DFT-PBE predicts that CdMgMoWO8 [P2, monoclinic] has a mixing energy relative to CdMgW2O8 and CdMgMo2O8 in the P2 structure of 2.027 meV atom⁻¹.